DFT results

According to HSE06+D3(BJ), $\mathrm{S_{Te}}$ (site 7 of 7) in Bi$_3$Sb$_3$Se$_2$Te$_7$ [P3m1] (1 of 21 replaced) has a computed widest gap in the density of states around E$_F$ of 0.612 eV and a computed occupied-unoccupied gap of 0.612 eV.

At the HSE06 hybrid DFT level, $\mathrm{Cd_{Al}}$ (site 1 of 5) in InAl$_5$AsSb$_5$ [P3m1] (1 of 20 replaced) (remark: doubtful) shows a computed widest gap in the density of states around E$_F$ of 0.895 eV, a total spin magnetic moment of the cell of 0.000 μB and a maximum spin magnetic moment on a single atom of 0.000 μB.

At the HSE06 hybrid DFT level, Hg substituting for Al in GaAlPAs [Pmm2] (1 in 8) shows a computed widest gap in the density of states around E$_F$ of 1.644 eV and a computed occupied-unoccupied gap of 0.000 eV.

At the HISS level, $\mathrm{S_{Se}}^{0}$ in WMo$_3$S$_6$Se$_2$ [Imm2] (supercell of 24 atoms) shows a computed widest gap in the density of states around E$_F$ of 1.183 eV and a computed occupied-unoccupied gap of 1.183 eV.

In experiments on CuGaS2 (I-42d), the band gap is 2.43 eV (chalcopyrite, 300 K). According to r²SCANh, chalcopyrite copper gallium disulfide [I$\bar{4}$2d] has a computed widest gap in the density of states around E$_F$ of 2.034 eV and a computed occupied-unoccupied gap of 2.034 eV.

At the r²SCAN+D4 level, $\mathrm{V_{Cd}}^{0}$ (site 1 of 3) in MgCd$_6$ZnSe$_8$ [P$\bar{4}$2m] (supercell of 32 atoms) shows a computed widest gap in the density of states around E$_F$ of 1.479 eV and a computed occupied-unoccupied gap of 0.000 eV.

At the B3PW91 level, $\mathrm{Nb_{W}}$ in HfWO$_5$ [Cc] (1 of 4 replaced) (remark: doubtful) shows a computed widest gap in the density of states around E$_F$ of 2.055 eV.

At the r²SCANh+SOC level, Ga6AlAs4Sb3 [P1] shows a computed widest gap in the density of states around E$_F$ of 1.068 eV and a computed occupied-unoccupied gap of 1.068 eV.

According to TASK, α-strontium metasilicate [C2/c] has a computed widest gap in the density of states around E$_F$ of 7.445 eV and a computed occupied-unoccupied gap of 7.445 eV.

At the r2SCAN meta-GGA level, Si substituting for In in InAl4P5 [Cm] (1 in 5) shows a computed widest gap in the density of states around E$_F$ of 1.844 eV and a computed occupied-unoccupied gap of 0.000 eV.

At the HSE06 hybrid DFT level, VNbO$_4$ [C2/c] shows a computed widest gap in the density of states around E$_F$ of 2.113 eV, a computed occupied-unoccupied gap of 2.113 eV and a maximum spin magnetic moment on a single atom of 1.621 μB.

According to r²SCAN+rVV10, $\mathrm{K_{Pb}}^{0}$ in KPbP [P6$_3$mc] (supercell of 24 atoms) has a computed widest gap in the density of states around E$_F$ of 0.329 eV and a computed occupied-unoccupied gap of 0.000 eV.

At the r2SCAN meta-GGA level, Fr2NaRhF6 [Fm-3m, No. 225] shows a computed widest gap in the density of states around E$_F$ of 2.514 eV and a computed occupied-unoccupied gap of 2.514 eV.

At the r2SCAN meta-GGA level, $\mathrm{N_{O}}$ in aluminium monoxycarbide [I$\bar{4}$2d] (1 of 8 replaced) shows a computed widest gap in the density of states around E$_F$ of 2.370 eV and a computed occupied-unoccupied gap of 0.000 eV.

At the HSE06 hybrid DFT level, $\mathrm{V_{Te}}^{0}$ (next to 2 Be and 2 Zn) in BeZn$_6$S$_4$Te$_3$ [Cm] (supercell of 28 atoms) shows a computed widest gap in the density of states around E$_F$ of 1.731 eV and a computed occupied-unoccupied gap of 1.731 eV.

At the r²SCAN-L level, TiSn$_3$S$_6$Se$_2$ [C2] shows a computed widest gap in the density of states around E$_F$ of 0.455 eV and a computed occupied-unoccupied gap of 0.455 eV.